| compound | symmetry | system | method | remark | work function [eV] |
|---|---|---|---|---|---|
| Ca2Mg2Cu | - | (11-20) film, thickness t ≈ 8 Å (ordered-cell indices), Ba substitution at the outermost Ca sites | AM05 | - | 1.4 |
| V3PtN | C2/m | (100) surface, 4.4 Å film | DFT-HSE06 | doubtful | 4.7 |
| Ir2CoGe4 | - | (110) film, about 10 Å thick (on the ordered crystal's own axes) | HSEsol | - | 4.8 |
| MoIr4Cu3Al4 | C2 | (100) slab, 12.2 Å thick film | DFT-PBEsol | - | 4.8 |
| La3Pt2NiSn3 | - | (10-10) film, about 13 Å thick (on the ordered crystal's own axes), with Lu for the outermost La | DFT-r2SCAN | - | 3.7 |
| molybdenum diarsenide (MoAs2) | C2/m | (010) slab, 9.8 Å thick film | DFT-r2SCAN | - | 4.7 |
| Ti4NbN4 | I4/m | (100) slab, 13.3 Å thick film | HSE03 | - | 2.8 |
| Mg2LaZn2Sn2 | - | (11-20) film, thickness t ≈ 9 Å (ordered-cell indices), In substitution at the outermost Mg sites | DFT-PBEsol | - | 3.9 |
| Ni4Zn | - | (110) film, t_film ≈ 12 Å, surface ∥ parent {210}_cubic, outermost Ni → Co | DFT-HSE06 | doubtful | 4.1 |
| ZrTiAg | - | (100) film, thickness ~9 Å, Hg replacing the outermost Ag atoms | DFT-HSE06 | - | 3.6 |
| BaAgSi | P63/mmc | (11-20) slab, 10.9 Å thick film | DFT (LDA) | - | 2.9 |
| Sc2Ag3 | I4/mmm | (110) slab, 4.9 Å thick film | DFT-r2SCAN | - | 3.8 |